First-principles data

Calculations on a vacuum-separated Hf₀.₅Zr₀.₅O₂ (101) slab containing 3 cation planes and constructed from the tetragonal structure (space group P42/nmc) (indexed on a 3.6 × 3.6 × 5.2 Å cell, Hf and Zr in alternate planes, in-plane lattice relaxed, with areas as cut, bare) with r²SCAN+rVV10 (remark: not checked against measurements) yield a ⟨d_M–O⟩ for μ_3-O at the higher-E_vac surface of 2.15 Å, a mean QTAIM charge of O coordinated by 3 cations at the surface with the higher vacuum level of -1.33 e, a ⟨d_M–O⟩ for μ_4-O at the higher-E_vac surface of 2.19 Å and a mean QTAIM charge of O coordinated by 4 cations at the surface with the higher vacuum level of -1.34 e.